PBEsol run on tetragonal LaRu2SiAs [I4mm], -1% biaxial strain in the (001) plane finished: volume = 17.5 Å³/atom